First-principles data

We ran LDA on P substituting for C in TiMo3C2N2 (P-3m1) (12.5% P) and found that its density of states within about 0.4 eV of the Fermi energy is 0.353 states/eV per atom.